Simulation summary

Q: What does HISS give for a Si dangling bond (backed by three N) with P in place of the Si near the interface of Si3N4 on the polar faces of Al0.25Ga0.75N (5.1 Å into the amorphous Si3N4 from interface 2, the N face, (000-1), of Al0.25Ga0.75N against Si3N4) (remark: one site in one model; not checked against measurements)?
A: The passivation reaction energy (negative if exothermic) exchanging atoms with black P and Si (Fermi level at mid-gap of Al0.25Ga0.75N) is -0.16 eV.